Computed values

DFT-PBEsol run on Be2ZnCd2SSe4 in Cm, P1 order with 50% unlike pairs finished: energy relative to the Cm order with 42% unlike pairs = 4.764 meV/atom
PET-OMat-S (machine-learned potential) run on monoclinic ordered PbS0.625Se0.375 in C2/m, C2/m atomic arrangement with 38% mixed pairs finished: energy relative to the Cm order with 42% unlike pairs = -0.832 meV/atom